Calculated properties

InY3Se6 [Cmc2_1] by r2SCAN+rVV10 => shear elastic modulus 27.7 GPa, modulus of elasticity 71.7 GPa, lateral contraction ratio ν 0.30, mass per unit volume 5.35 g cm⁻³, modulus of hydrostatic compression 58.0 GPa, elastic anisotropy (universal index) 0.53
caesium antimony bromide [P-3m1] by r2SCAN+rVV10 shifted to the HSE06 gap => RI (long-wavelength limit) 2.18, electronic part of the relative permittivity (ε_el) 4.77, n(589 nm) 2.44, static electronic birefringence 0.008, Δn at 589 nm 0.018, direct-transition absorption onset at α = 1 × 10⁴ cm⁻¹ 2.43 eV